With r2SCAN with a full core hole, we obtain for an O atom (neighbours Zn at 1.87 Å (which has 3 O), Zn at 1.98 Å (4 O), Zn at 2.08 Å (4 O), In at 2.20 Å (3 O); 2.55 Å from the defect) at an O vacancy (charge 0; the missing O was bonded to 3 In and 1 Zn; nearest metals In at 1.5 Å, In at 2.0 Å, Zn at 2.8 Å, In at 2.8 Å and In at 3.3 Å) in low-density a-InGaZnO4 (ρ = 5.24 g/cm³) (remark: such values missed their lab check; a learned potential made the glass) a shift in the O K-edge absorption threshold with respect to the same atom without the defect of 0.14 eV and a ΔE_centroid (O K-edge XAS, relative to the same atom without the defect) of -0.04 eV. Calculations on the reaction Si-O + HCl → Si-Cl + H-O of one molecule with one Si-O bond in SiO2 glass (scission of a representative 1.62 Å bond, with 4 O around the attacked silicon and 2 Si subtending 140° at the leaving oxygen) with rev-vdW-DF2 on r2SCAN+rVV10 geometries (remark: barely checked against measurements; a learned potential made the glass; probably about 0.2 eV too low, to judge by coupled cluster on molecules; the attacked bond doesn't fully break) yield a relative TS energy ΔETS (w.r.t. the gas-phase reactant and guest-free glass) of 1.51 eV and a ΔE‡ relative to the molecule's lowest minimum beside the bond of 1.94 eV.